orthorhombic niobium hafnium oxide Nb3HfO8 [C222, #21] was studied in DFT (PBE) (remark: doubtful: it includes the strain energy of another functional's geometry), where its enthalpy of formation equals -2.66 eV per atom.

orthorhombic lead hafnium titanium oxide Pb3HfTi2O9 [Pmm2, #25] was studied in PW91, where its enthalpy of formation equals -2.50 eV per atom.

Within DFT-LDA, tetragonal CuZrSiAs [P4/nmm, #129] (remark: doubtful: it includes the strain energy of another functional's geometry) is found to have an enthalpy of formation of -0.70 eV per atom.

monoclinic sodium manganese oxide Na2Mn3O4 [C2/c, #15] was studied in PBE+U, where its enthalpy of formation equals -1.81 eV per atom.